## monoclinic SnPd8Pt2 (001) (space group C2/m, No. 12), film thickness 17.8 Å
r2SCAN+rVV10 results
electron work function: 5.0 eV

## trigonal Al2ScN3 (space group P3m1, No. 156), neutral Sc_Al center (site 3 of 4), 48 atoms per supercell, pure elements as reference
rev-vdW-DF2 results
remark: doubtful: it includes the strain energy of another functional's geometry
defect formation energy: -0.2 eV

## trigonal Nb2SrBa3O9 (space group P-3m1, No. 164), Zr_Nb center, 1-in-4 replacement
PBEsol results
net spin magnetic moment per cell: 0.904 Bohr magnetons
maximum spin magnetic moment on a single atom: 0.229 Bohr magnetons

## BaBrI (space group P-62m)
PBEsol results
average volume per atom: 36 Å3/atom

## orthorhombic sodium peroxide (space group Cmce, No. 64), neutral F_i center, periodic cell with 32 atoms
r²SCAN results
net spin magnetic moment per cell: 1 Bohr magnetons
maximum spin magnetic moment on a single atom: 0.116 Bohr magnetons

## Ga6AlPAs6 (space group R3m), neutral Ga vacancy (site 3 of 6), 42-atom cell
r²SCAN results
mean radial shift ⟨Δr⟩ of the defect's first neighbours (negative if inward): -0.214 Å
maximum displacement of a host atom from its unrelaxed position: 0.220 Å

## tetragonal ZnNiTi4 (110) (space group P4/mmm, No. 123), film thickness 8.4 Å
r²SCAN results
average nearest-neighbor distance ⟨dNN⟩: 2.597 Å
slab thickness between the outermost nuclei: 6.263 Å
minimum nearest-neighbour distance: 2.450 Å

## tetragonal Al4CuIrRu2 (space group P4/mmm, No. 123)
r²SCAN results
near-Fermi-level density of states (DOS, window half-width ≈ 0.4 eV): 0.298 states/eV per atom

## tetragonal AlCu3Ca2Ge4 (space group P-4m2, No. 115), neutral Ge_Cu center (8-fold site), periodic cell with 30 atoms
PBEsol results
near-Fermi-level density of states (DOS, window half-width ≈ 0.4 eV): 0.247 states/eV per atom

## Pd3PtCu4 (space group Im-3m)
N12 results
remark: doubtful: it includes the strain energy of another functional's geometry
E_f: -0.1 eV/atom

## trigonal Sn2Al3RhLa3 (space group P31m, No. 157)
PBEsol results
near-Fermi-level density of states (DOS, window half-width ≈ 0.4 eV): 0.486 states/eV per atom

## tetragonal Mo3Ta (001) (space group P4/nmm, No. 129), film thickness 12.7 Å
PBEsol results
near-Fermi-level density of states (DOS, window half-width ≈ 0.2 eV): 1.300 states/eV per atom